hybrid DFT (HSE06) run on Tl3ScIn2Se6 (space group C2/m) finished: calculated band gap = 0.3 eV
r²SCANh run on Ag8PbMg16CdGa6S32 (space group P-42m) finished: calculated band gap = 1.6 eV
hybrid DFT (HSE06) run on SrCaCdF6 (space group P-3m1) finished: calculated band gap = 6.0 eV
hybrid DFT (HSE06) run on Bi2HgO4 (space group P21/c) finished: calculated band gap = 3.1 eV
hybrid DFT (HSE06) run on CrV4MoO9 (space group P-3) finished: calculated band gap = 1.8 eV
DFT (r2SCAN) run on Zr4AlC3 (space group P63/mmc) finished: calculated band gap = 0.0 eV
TASK run on LiBaMgGaSiN4 (space group I-4) finished: calculated band gap = 2.8 eV
DFT (r2SCAN) run on WMoO6 (space group P21/c) finished: calculated band gap = 2.0 eV
r²SCANh run on Ti4Sn14IrAsO40 (space group P-1) finished: calculated band gap = 1.9 eV
r²SCAN+rVV10 run on NaAg2AlF6 (space group P21/c) finished: calculated band gap = 2.8 eV
r²SCAN+rVV10 run on Sr2LaO3 (space group I4/mmm) finished: calculated band gap = 0.0 eV
hybrid DFT (HSE06) run on K2Si4O9 (potassium tetrasilicate) (space group P-421m) finished: calculated band gap = 5.9 eV
hybrid DFT (HSE06) run on HfSnS3 (space group Pnma) finished: calculated band gap = 1.7 eV
HSE06 with spin-orbit coupling run on Cu2BeSiTe4 (space group I-4) finished: calculated band gap = 1.2 eV
hybrid DFT (HSE06) run on K3AlTe3 (space group P21/c) finished: calculated band gap = 3.2 eV
DFT (r2SCAN) run on Ta8N13 (space group Pmm2), without spin polarization finished: calculated band gap = 0.0 eV